1. triclinic Bi₄O₇ (P1̄, no. 2): HSE06 with spin-orbit coupling where it matters, at 300 K density-of-states mass of the electrons in HSE06 1.48 mₑ
2. rhombohedral Mg₂Cr₃SbS₈ (R3̄m, no. 166): DFT-r2SCAN formation energy -1.05 eV/atom
3. (112) orthorhombic TiNb₄Mo₃ surface (Pmmm, no. 47): DFT-r2SCAN work function 4.53 eV
4. monoclinic AgCd₂InS₄ (Cm, no. 8): the study of doping limits (r²SCAN+rVV10, against HSE06's band edges) n-type doping limit below the conduction-band bottom 0.28 eV, p-type doping limit above the valence-band top 0.44 eV